DFT results

- tetragonal Cs2KMnCl6 (space group I4/mmm, tetragonal): r2SCAN+U+rVV10 nearest neighbours (Mn–Cl) 2.31 Å, nearest neighbours (K–Cl) 2.92 Å, nearest neighbours (Cs–Cl) 3.71 Å
- tetragonal Ca2BeGe2O7 (space group P-42_1m, tetragonal): DFT-r2SCAN nearest neighbours (Be–O) 1.64 Å, nearest neighbours (Ge–O) 1.73 Å, nearest neighbours (Ca–O) 2.38 Å
- orthorhombic SrNi2Al3 (space group Cmcm, orthorhombic): DFT-r2SCAN nearest neighbours (Ni–Al) 2.41 Å, nearest neighbours (Sr–Al) 3.21 Å
- triclinic C18H14O3 (space group P-1, triclinic): r2SCAN+rVV10 nearest neighbours (C–H) 1.08 Å, nearest neighbours (C–O) 1.22 Å, nearest neighbours (C–C) 1.34 Å
- Ba3Bi2ThO9 (space group P-3m1): DFT-r2SCAN nearest neighbours (Bi–O) 2.18 Å, nearest neighbours (Th–O) 2.26 Å, nearest neighbours (Ba–O) 3.02 Å
- orthorhombic V3PdPt4 (space group Pmmm, orthorhombic): DFT-r2SCAN nearest neighbours (Pt–Pt) 2.71 Å, nearest neighbours (V–Pt) 2.71 Å, nearest neighbours (Pd–Pt) 2.74 Å
- tetragonal Mn4NiIrAl2 (space group P-4m2, tetragonal): DFT-r2SCAN nearest neighbours (Mn–Mn) 2.54 Å, nearest neighbours (Mn–Ni) 2.54 Å, nearest neighbours (Mn–Al) 2.57 Å, nearest neighbours (Ir–Al) 2.61 Å
- orthorhombic KNaSnF6 (space group Pna2_1, orthorhombic): DFT-r2SCAN nearest neighbours (Sn–F) 1.97 Å, nearest neighbours (Na–F) 2.20 Å, nearest neighbours (K–F) 2.71 Å
- tetragonal ordered Hf0.8Ti0.2Ru (space group P4/mmm, tetragonal): DFT-r2SCAN nearest neighbours (Ti–Ru) 2.71 Å, nearest neighbours (Hf–Ru) 2.78 Å
- rhombohedral YZrZn17 (space group R3m, rhombohedral): DFT-r2SCAN nearest neighbours (Zn–Zn) 2.49 Å, nearest neighbours (Zr–Zn) 2.94 Å, nearest neighbours (Y–Zn) 3.07 Å
- rhombohedral Y8AsP3S4 (space group R-3m, rhombohedral): DFT-r2SCAN nearest neighbours (Y–P) 2.78 Å, nearest neighbours (Y–S) 2.81 Å, nearest neighbours (Y–As) 2.82 Å
- monoclinic K2Tl(CO3)2 (space group C2/m, monoclinic): DFT-r2SCAN nearest neighbours (C–O) 1.26 Å, nearest neighbours (Tl–O) 2.44 Å, nearest neighbours (K–O) 2.75 Å